DFT results

K4NaCl5 (C2/m) (+1% biaxial strain in the (001) plane) was studied in DFT-PBE, where its length of lattice vector a equals 14.76 Å, its b equals 4.435 Å, its c-axis length equals 10.74 Å, its volumetric mass density equals 1.939 g/cm^3, its average nearest-neighbor distance equals 3.055 Å and its shortest bond length from K to its first coordination sphere equals 3.112 Å.
fcc Ir (#225) was studied in DFT-PBE, where its length of lattice vector a equals 3.873 Å, its volumetric mass density equals 21.97 g/cm^3 and its average nearest-neighbor distance equals 2.739 Å. Experiment gives it a = 3.82 Å (fcc) and a density of 22.5 g/cm³ (fcc, 293 K).